{"compound": "a-InGaZnO (In:Ga:Zn = 1:3:2)", "system": "O atom (bonded to 2 Ga and 2 Zn at 1.89 to 2.04 Å), defect-free, melt-quenched sample 7", "method": "HSE06 on r2SCAN geometries", "remark": "such values missed their lab check; a learned potential made the glass", "¹⁷O quadrupolar coupling constant C_Q [MHz]": 2.51}
{"compound": "reaction Mo(cyclo[CCHCHCHCHCH])* → Mo* + cyclo[CCHCHCHCHCH]* on Si-terminated hexagonal MoSi2(10-11)", "method": "harmonic transition-state theory on optB88-vdW//rev-vdW-DF2", "remark": "the same calculation in rev-vdW-DF2 missed its lab check on barriers; the saddle has no imaginary mode on a rigid slab", "200 °C forward rate constant, log10(k/s⁻¹)": -3.3, "300 °C forward rate constant, log10(k/s⁻¹)": -0.2, "400 °C forward rate constant, log10(k/s⁻¹)": 1.9, "log10(k_rev/s⁻¹) at 300 °C, per site at unit coverages": 7.8}
{"compound": "Br/Si(100), coverage 6.8 Br nm⁻², adsorbed on the clean p(2×2) buckled-dimer reconstruction", "system": "reaction Br(g) → Br(surface), 1.18 nm² surface cell", "method": "rev-vdW-DF2//r2SCAN+rVV10", "remark": "r2SCAN+rVV10 missed its lab check on metals", "average ΔE of reaction over the coverage range from zero to the present coverage [eV]": -3.48}
{"compound": "B1 MgO with 5 substitutional Be on the Mg sublattice per 16-formula-unit supercell", "system": "stress-free P1 cell, most stable ordering found, pseudocubic frame with a ≤ b ≤ c", "method": "DFT (LDA)", "remark": "the same calculation in r2SCAN+rVV10 missed its lab check; the rock-salt cell is probably only metastable", "ω_soft (E ∥ a) [cm^-1]": 416, "soft-mode frequency along the b axis [cm^-1]": 392, "wavenumber of the soft transverse optical phonon polarised along c [cm^-1]": 287, "proportion of the ionic dielectric response along a arising from the soft phonon": 0.13, "fraction of the b-axis ionic permittivity due to the soft mode": 0.12, "Δε_soft/ε_ion along c": 0.09}
{"compound": "reaction SiH2I* → SiHI* + H* on Si-terminated ZrSi2(021) (axes c < a < b)", "method": "harmonic transition-state theory on rev-vdW-DF2", "remark": "this method missed its lab check on barriers", "200 °C forward rate constant, log10(k/s⁻¹)": 8.4, "300 °C forward rate constant, log10(k/s⁻¹)": 9.2, "400 °C forward rate constant, log10(k/s⁻¹)": 9.7, "log10(k_rev/s⁻¹) at 300 °C, per site at unit coverages": 5.8}
{"compound": "amorphous form of Ga2O3", "system": "O atom (bonded to 3 Ga at 1.88 to 1.90 Å) (the 3rd highest in coupling of 3 such), defect-free, melt-quenched sample 1", "method": "HSE06 on r2SCAN geometries", "remark": "such values missed their lab check; a learned potential made the glass; the sign means little, as η is near 1", "¹⁷O quadrupolar coupling constant C_Q [MHz]": -3.45}
{"compound": "monoclinic hafnium oxide", "space_group": "P21/c", "system": "carbon at the oxygen position, at the O site with 3 Hf neighbors (average distance 2.08 Å), spin moment 1 μB in the +3 charge state and 0 μB in the +2 charge state", "method": "HISS", "remark": "it has rearranged away from the named sites; one charge is never the lowest (negative U); the spin is unsure; such barriers missed their lab check, and real ones can be far lower", "classical thermal barrier for electron capture from the 1D configuration-coordinate model, starting charge state +3 [eV]": 0.85, "Eb (Marcus), electron capture, q = +3 [eV]": 0.61}
{"compound": "amorphous InGaZnO4", "system": "O atom (bonded to 1 In, 1 Ga and 1 Zn; 3.65 Å from the defect) at interstitial H (charge -1; as a hydroxyl; nearest metals Ga at 2.5 Å, Ga at 2.7 Å, In at 2.7 Å, Zn at 2.7 Å and Ga at 2.8 Å)", "method": "DFT (r2SCAN)", "remark": "such values missed their lab check; a learned potential made the glass; it may ionize in a larger cell; metals trap two of the electrons, and in HSE06 such forms are almost never as stable as charge +1; includes a lasting rearrangement of the glass; the sign means little, as η is near 1", "¹⁷O quadrupolar coupling constant C_Q [MHz]": 1.91, "η (EFG)": 0.99}
{"compound": "gas-phase reaction MgCp(CF3) → MgCp + CF3", "method": "ωB97M-V//PBE0-D3(BJ)", "remark": "not checked against measurements", "enthalpy of bond dissociation at 298 K [kJ mol⁻¹]": 304.7, "Gibbs free energy change of the reaction at 298 K and 1 bar [kJ mol⁻¹]": 262, "Gibbs free energy change of the reaction at 500 K and 1 bar [kJ mol⁻¹]": 231, "Gibbs free energy change of the reaction at 700 K and 1 bar [kJ mol⁻¹]": 200}
{"compound": "cubic copper", "space_group": "Fm-3m", "system": "unsupported 4.05-nm-thick nanosheet with (110) faces, made, 32-atomic-layer-thick film", "method": "PBEsol on rescaled r2SCAN geometries", "density of states at the Fermi level [states/(eV atom)]": 0.290}
{"compound": "OSG (SiCOH) with a Si-CH2-Si to Si-O-Si ratio of 1:3 (Si32C16O48H32 cell)", "system": "reaction Si-O + NH3 → Si-NH2 + H-O of one molecule with one Si-O bond, at a typical Si–O–Si linkage of 136°, breaking bond 1.62 Å, target Si bonded to 4 O, leaving O to 2 Si", "method": "rev-vdW-DF2 on r2SCAN+rVV10 geometries", "remark": "not checked against measurements; the glass is a bond-switching model", "energy of the pre-reaction complex relative to the gas-phase molecule and the bare glass [eV]": -0.06}
{"compound": "clean Ru(0001) surface", "system": "C atom (bonded to 2 H and 2 C) of intact adsorbed Si(nPr)Cl3, 0.99 nm⁻² coverage", "method": "PBEsol ΔSCF on r2SCAN+rVV10 geometries", "remark": "not checked against measurements; at best metastable, as a reacted form is lower", "core-level C 1s binding-energy shift (relative to C bonded to 2 H and 2 C in gaseous Si(nPr)Cl3, after adding the adsorbate-free surface's work function) [eV]": -0.99}
{"compound": "C at the Σ17 (530)[001] symmetric tilt grain boundary in bcc Mo", "system": "one solute atom per 0.87 nm²", "method": "RPBE", "remark": "only its sign in r2SCAN was checked against measurements", "Rice-Wang embrittlement energy per solute atom, signed negative for embrittlers and positive for cohesion enhancers, solute at its lowest-energy site on either fracture surface [eV]": -0.33}
{"compound": "α-alumina", "system": "iron at the aluminum position, charge 0, spin 5/2, about C3 symmetry, nucleus: Al with 6 O at 1.86 to 1.97 Å, 2.71 Å from the atom with the most spin", "method": "DD-PBE0 on HSE06 geometries", "²⁷Al CQ [MHz]": 2.12, "net spin within the atom's Voronoi cell [electrons]": -0.002}
{"compound": "bare TiN(100)", "system": "C atom (bonded to 3 H and C) of intact adsorbed EtI, coverage 0.86 per nm²", "method": "r2SCAN on r2SCAN+rVV10 geometries", "Bader charge on C in the ground state [e]": 0.01, "Bader charge on C in the core-hole state, including the charge of the hole [e]": -1.14, "adsorbate's uptake of Bader electrons in response to core ionisation (overstates the charge transfer)": 0.75}
{"compound": "sodium–platinum neutral-atom pair in isolation", "system": "lowest state found, impact parameter b = 0, vs. Ecm", "method": "scalar-relativistic LDA", "remark": "not checked against measurements", "classical turning point at 300 eV [angstrom]": 0.761, "classical turning point at 1000 eV [angstrom]": 0.538, "classical turning point at 3000 eV [angstrom]": 0.3706}
{"compound": "MFM capacitor at V = 0 (film: Pca21 Hf0.5Zr0.5O2 (001), both electrodes: Mo (110))", "system": "8-cation-plane ordered alloy film, ε_biaxial = +1%, Mo (bcc) strained to match, abrupt contacts, single-domain state, P vs. cubic fluorite", "method": "PBEsol on r2SCAN+rVV10 geometries", "remark": "not checked against measurements", "Ez in the film (+z along the out-of-plane polarization) [MV/cm]": -2.0}
{"compound": "CH2CH* dissociation to C2H2* + H* at the (0001) surface of cobalt", "method": "rev-vdW-DF2", "dTS(C-H), breaking bond [angstrom]": 1.22, "ν_imag of the transition state (magnitude, slab frozen) [cm^-1]": 165, "Bader charge on the adsorbate in the transition state (net) [e]": -0.66, "ZPE(TS) − ZPE(reactant state) [eV]": -0.07}
{"compound": "oxygen vacancy in amorphous indium–zinc oxide (In:Zn atomic ratio 5:1)", "system": "averaged over samples", "method": "DFT (r2SCAN)", "remark": "a learned potential made the glass; not checked against measurements", "percolation barrier for migration, referenced to the deepest site, charge +2 [eV]": 1.15}
{"compound": "OH-covered Cu2O(100) (5.6 bridging OH per nm²), a model for native Cu oxide", "system": "reaction C5H7O2* + H2 → Hacac + H* at a full inhibitor layer of acetylacetone (enol) (bound by Hacac + OH* → C5H7O2* + H2O; 2.8 per nm²), 1.43 nm² supercell", "method": "r2SCAN+rVV10", "length of the H-Cu bond created by the reaction, measured in the product [angstrom]": 1.57}
{"compound": "SiH2Cl2 adsorbed on diamond(100)-(2×1), with one H on each dimer atom", "system": "coverage 0.99 per nm², intact", "method": "RPBE-D3//r2SCAN+rVV10", "remark": "not checked against measurements", "adsorption energy E_ads (negative = exothermic) [eV]": -0.29}
{"compound": "CaBe2Ge2-type Ir2YSi2", "system": "at the r2SCAN equilibrium geometry", "method": "r2SCAN + SOC", "average carrier speed at the Fermi level [×10⁵ m/s]": 5.01}
{"compound": "gas-phase reaction AuCl(PF3) → AuCl + PF3", "method": "a collision-limit estimate on r2SCAN-D4//PBE0-D3(BJ)", "remark": "not checked against measurements", "log10(k∞,max/s⁻¹) at 200 °C": -9.7, "log10(k∞,max/s⁻¹) at 300 °C": -4.8, "log10(k∞,max/s⁻¹) at 400 °C": -1.4}
{"compound": "beta-silicon nitride", "space_group": "P63/m", "system": "carbon–germanium defect pair (C_N–Ge_Si), charge 0, spin 1/2, on the N site with 3 Si at a mean 1.73 Å, about Cs symmetry, nucleus: N with 3 Si at 1.73 Å, 2.88 Å from the atom with the most spin, mean of 2 alike", "method": "DD-PBE0 on HSE06 geometries", "¹⁴N Fermi contact hyperfine constant [MHz]": 2.33, "b(¹⁴N) in A∥ = a + 2b [MHz]": 0.83, "quadrupolar coupling constant CQ for nitrogen-14 [MHz]": -2.28, "net spin within the atom's Voronoi cell [electrons]": 0.012}